Crystal & Symmetry & Theory & Result \\
\hline
monoclinic strontium platinum hydride SrPtH3 & C2/c, #15 & r2SCAN & mean Bader charge (Sr) 1.53 e; mean Bader charge (Pt) -0.41 e; mean Bader charge (H) -0.38 e \\
alpha-B & - & r2SCAN & mean Bader charge (B) 0.00 e \\